Within DFT (PBEsol), Sr<sub>2</sub>AuIn<sub>3</sub> (Cm) is found to have an incompressibility of 48 GPa.
SrPdIn (C2/m) was studied in vdW-DF-cx, where its electronic DOS in a window of about ±0.2 eV centered on the Fermi energy equals 0.580 states/eV per atom.
Within HSE06 hybrid DFT, WRu<sub>2</sub>Ge (P4/mmm) is found to have a lowest optical phonon frequency at Γ (imaginary shown as negative) of 104.9 cm⁻¹.
Sr<sub>3</sub>PCl<sub>3</sub> (Pm-3m) was studied in DFT (PBEsol), where its hole eff. mass (directional harmonic avg.) equals 0.394 m_0, its arithmetic mean of the Voigt and Reuss shear moduli equals 23.62 GPa, its E<sub>VRH</sub> equals 58.51 GPa, its c<sub>11</sub> equals 91.12 GPa and its c<sub>12</sub> equals 10.38 GPa.
Within HSE06 hybrid DFT, Ba10CaLa (I4/mmm) (+2% biaxial strain in the (100) plane) is found to have a calculated band gap of 0.00 eV.
Within r2SCAN+D3(BJ), Sn<sub>5</sub>SiP<sub>6</sub> (Cm) is found to have a mean interatomic distance between silicon and its 4 nearest neighbouring atoms of 2.370 Å and a mean interatomic distance between tin and its 4 nearest neighbouring atoms of 2.596 Å.
Within r2SCAN meta-GGA, GaAl<sub>4</sub>N<sub>3</sub>As<sub>2</sub> (R3m) (remark: without LO-TO splitting) is found to have a highest optical phonon frequency at Γ of 793 cm⁻¹.
Within DFT (PBEsol), Cs<sub>2</sub>SrSn<sub>2</sub>Se<sub>2</sub>S<sub>2</sub> (C2/m) (remark: doubtful) is found to have a static ε<sub>r</sub> of 14.3.